{"formula": "Si dangling bond (backed by two Si and one Ge) with added H near the interface of nitrided SiO2 on Si0.75Ge0.25(110) strained to Si", "case": "depth in Si0.75Ge0.25 = 1.0 Å, relative to interface 2", "xc": "HISS", "remark": "one site in one model; shallow levels aren't counted; a lower structure may be missing", "stable charge state across the Si0.75Ge0.25 band gap [e]": 0.00}